Compound  Space group  Functional  Nearest-neighbour bond length d(Zr–Ni) [Å]  Nearest-neighbour bond length d(Zr–Zn) [Å]
Zr2NiZn  P4/mmm  r²SCAN  2.78  2.87